Calculated properties

DD-PBE0 run on substitutional F at the O site in low-density amorphous InGaZnO4 (ρ = 5.53 g/cm³), O site, original bond lengths Zn–O 1.82 Å, Ga–O 1.90 Å, In–O 2.21 and 2.49 Å (remark: a learned potential made the glass; not checked against measurements; one site in one model) finished: Fermi level, counted upwards from the conduction band minimum, at which the ion takes two electrons and parts into a neutral O vacancy and a distant ion (charge +1) = -0.16 eV
r2SCAN meta-GGA run on Cl_O defect in a-In-Zn-O (In/Zn = 1/1), O site, original bond lengths Zn–O 1.96 Å, In–O 2.09 Å, In–O 2.14 Å, Zn–O 2.22 Å (remark: a learned potential made the glass; not checked against measurements; one site in one model) finished: Fermi level, counted upwards from the conduction band minimum, at which the ion takes two electrons and parts into a neutral O vacancy and a distant ion (charge +1) = 0.91 eV
HSE06 hybrid DFT run on F on O's site in amorphous In-Ga-Zn oxide (In:Ga:Zn = 2:1:3), at an O site originally bonded to Zn at 1.89 Å, In at 2.05 Å, In at 2.12 Å (remark: a learned potential made the glass; not checked against measurements; one site in one model) finished: Fermi level, counted upwards from the conduction band minimum, at which the ion takes two electrons and parts into a neutral O vacancy and a distant ion (charge +1) = 0.97 eV
HSE06 (relaxed in HSE06) run on one F atom replacing one O atom in amorphous In-Ga-Zn oxide (In:Ga:Zn atomic ratio 1:3:6), O site with Ga–O = 1.79 Å and Zn–O = 1.90, 2.00 Å before defect formation (remark: a learned potential made the glass; not checked against measurements; one site in one model; may include the glass's own relaxation; a lower form of another sort isn't counted) finished: Fermi level, counted upwards from the conduction band minimum, at which the ion takes two electrons and parts into a neutral O vacancy and a distant ion (charge +1) = 0.08 eV
DD-PBE0 run on substitutional F at the O site in amorphous Ga2O3, on a threefold-coordinated O site with Ga neighbors at 1.83, 1.90 and 1.93 Å in the pristine host (remark: a learned potential made the glass; not checked against measurements; one site in one model) finished: Fermi level, counted upwards from the conduction band minimum, at which the ion takes two electrons and parts into a neutral O vacancy and a distant ion (charge +1) = -0.75 eV
HISS run on one F atom replacing one O atom in amorphous In-Ga-Zn oxide (In:Ga:Zn atomic ratio 5:1:6), O site with Ga–O = 1.84 Å and In–O = 2.06, 2.16 Å before defect formation (remark: a learned potential made the glass; not checked against measurements; one site in one model; includes a lasting rearrangement of the glass) finished: Fermi level, counted upwards from the conduction band minimum, at which the ion takes two electrons and parts into a neutral O vacancy and a distant ion (charge +1) = -0.01 eV
HISS run on F on O's site in amorphous In-Ga-Zn oxide (In:Ga:Zn = 1:1:2), at an O site originally bonded to Ga at 1.83 Å, Zn at 1.95 Å, Zn at 1.97 Å, Zn at 2.05 Å (remark: a learned potential made the glass; not checked against measurements; one site in one model) finished: Fermi level, counted upwards from the conduction band minimum, at which the ion takes two electrons and parts into a neutral O vacancy and a distant ion (charge +1) = 0.00 eV
HSE06 hybrid DFT run on Cl_O defect in a-In-Ga-O (In/Ga = 1/1), O site, originally CN = 3 with r(O–Ga) = 1.84, 1.86 Å and r(O–In) = 2.08 Å (remark: a learned potential made the glass; not checked against measurements; one site in one model; a lower form exists; includes a lasting rearrangement of the glass) finished: Fermi level, counted upwards from the conduction band minimum, at which the ion takes two electrons and parts into a neutral O vacancy and a distant ion (charge +1) = 0.50 eV